thermal ALD of Ir on Ir(111) from Ir(CH2CHCHCH2)Cp, then O3, then H2, doses: 10 Pa for 2 s then 100 Pa for 10 s then 100 Pa for 10 s, with 5 s purges / a mean-field microkinetic model on RPBE//rev-vdW-DF2 (worse than guessing on published processes) (remark: this model missed its lab check; the model has no sink for the precursor's carbon, so any that stays limits growth; etching; that may be false, as this functional puts deposition too far uphill; etching may be this functional's error) / net Ir growth per cycle (100 °C): -1.5 atoms/nm² / net Ir growth per cycle (200 °C): -5.8e+06 atoms/nm² / net Ir growth per cycle (300 °C): -5.3e+06 atoms/nm² / net Ir growth per cycle (400 °C): -4.9e+06 atoms/nm²